Computed values

With ωB97M-V/C-PCM//B3LYP-D4, we obtain for the reaction of water with GeH(GeH3)(OH)-H (a cluster model for germanium) that breaks the Ge-H bond in aqueous solution (3 additional explicit water molecules, pure water, direct pathway without an adduct) (remark: this method missed its lab check; ωB97M-V's barriers for Ge and SiGe are far above those from measured etch rates) an overall free-energy barrier ΔG‡ (25 °C, largest climb from the reactants or any earlier minimum) of 174.2 kJ/mol and a log10 of the reaction rate per bond in 1/s from the Eyring equation for pure water at 25 °C of -17.7. Calculations on the reaction [C2H2O2]H* + RuO4 → [C2H2O2]ORuO2(OH)* at a full inhibitor layer of acetic acid (bound by AcOH → C2H3O2* + ½ H2; 6.7 per nm²) on bare Cu(111) (1.48 nm² cell) with optB88-vdW//r²SCAN+rVV10 (remark: not checked against measurements) yield an energy of the adsorbed products relative to the separated reactants of -0.86 eV. With r²SCAN+rVV10//rev-vdW-DF2, we obtain for surface-bound CH3O on the (211) facet of rhodium (simulation cell of 1.07 nm² in the surface plane) (remark: the slab's lower magnetic state isn't used) an adsorbate formation energy, averaged over all adsorbates at 0.9/nm², with respect to CH4(g), H2O(g) and H2(g) of 0.38 eV, an adsorbate formation energy, averaged over all adsorbates at 3.7/nm², with respect to CH4(g), H2O(g) and H2(g) of 0.50 eV, an adsorbate formation energy, averaged over all adsorbates at 5.6/nm², with respect to CH4(g), H2O(g) and H2(g) of 0.66 eV, an adsorbate formation energy, averaged over all adsorbates at 7.5/nm², with respect to CH4(g), H2O(g) and H2(g) of 0.77 eV, an adsorbate formation energy, averaged over all adsorbates at 8.4/nm², with respect to CH4(g), H2O(g) and H2(g) of 0.85 eV and an adsorbate formation energy, averaged over all adsorbates at 9.4/nm², with respect to CH4(g), H2O(g) and H2(g) of 0.96 eV. Calculations on the isolated neutral Se–Cs diatomic system (lowest state found, E(AB) − E(A) − E(B)) with scalar-relativistic Hartree-Fock (remark: not checked against measurements) yield an interaction energy at a separation of 1.3 Å of 77.88 eV, an interaction energy at a separation of 1.4 Å of 54.16 eV, an interaction energy at a separation of 1.5 Å of 37.71 eV, an interaction energy at a separation of 1.6 Å of 26.39 eV, an interaction energy at a separation of 1.8 Å of 13.12 eV and an interaction energy at a separation of 2 Å of 6.264 eV.